First-principles data

CoNiCu₂ [P4mm, no. 99]
functional: RPBE
remark: doubtful: it includes the strain energy of another functional's geometry
formation enthalpy: 0.1 eV/atom

ErTiCo₁₁ [Imm2, no. 44]
functional: DFT-PBE
formation enthalpy: -0.1 eV/atom